Computed values

Task: estimate the HLE17 result for a two-dimensional (2D) nanosheet of CrSCl (P3m1, no. 156) (1 layer thick).
Answer: theoretical band gap 1.65 eV

Q: What does SevenNet-0 (machine-learned potential) give for Ta4FeRh (P4/mcc)?
A: The cell volume per atom is 16.4 Å³/atom.